Computed values

rhombohedral TaNb6P7 [R-3m] by AM05 (remark: doubtful: it includes the strain energy of another functional's geometry) => ΔEf -0.65 eV atom⁻¹
tetragonal HfTiNb2O8 [I-42m] by PBE (remark: doubtful: it includes the strain energy of another functional's geometry) => ΔEf -2.80 eV atom⁻¹
tetragonal CsPbIBr2 [P4/mmm] by SevenNet-l3i5 (machine-learned potential) => ΔEf -1.30 eV atom⁻¹
monoclinic Mg4Se3Te [Cm] by PBE (remark: doubtful: it includes the strain energy of another functional's geometry) => ΔEf -1.15 eV atom⁻¹
orthorhombic Ca5Fe2As6 [Pbam] by PBE => ΔEf -0.77 eV atom⁻¹
orthorhombic NbZrP [Pnma] by SevenNet-l3i5 (machine-learned potential) => ΔEf -0.86 eV atom⁻¹
α-BiF3, started as Fm-3m by SevenNet-0+D3(BJ) (machine-learned potential) => ΔEf -2.23 eV atom⁻¹ [measured: formation enthalpy = -910.4 kJ/mol (cubic, 298 K)]
trigonal Cu2AuCl3 [P-3m1] by PET-MAD-S 1.6 (machine-learned potential) => ΔEf -0.29 eV atom⁻¹